Within r²SCAN ΔSCF on r²SCAN+rVV10 geometries, a surface Hf atom (bonded to 6 O, and to F of the adsorbate; 1.1 Å below the adsorbate-free surface's top heavy atom) beside intact adsorbed SiF4 on pristine monoclinic HfO2(001) (adsorbed at an areal density of 0.95/nm²) (remark: its lab check passed, but had no case like this; the surface is metastable, as it has a lower form; its calibration, in a metal, may not carry over; at best metastable, as a reacted form is lower; a bond of the surface opens; less sure for a transition metal in a compound) is found to have a BE(Hf 4f7/2) relative to E_vac of the surface prior to adsorption (single-line experimental calibration) of 22.40 eV.